Computed values

B on Al's site next to Zr on Al's site in wurtzite AlN in P63mc (charge -1, spin 1, about Cs symmetry, nucleus: N with 3 Al at 1.83 to 1.85 Å and 1 Zr at 2.40 Å, 2.4 Å from the atom with the most spin) was studied in r²SCAN on HSE06 geometries (remark: sensitive to the k-mesh), where its quadrupole coupling eQVzz/h of ¹⁴N equals 0.18 MHz and its net spin on the atom (in its Voronoi cell) equals 0.102 electrons.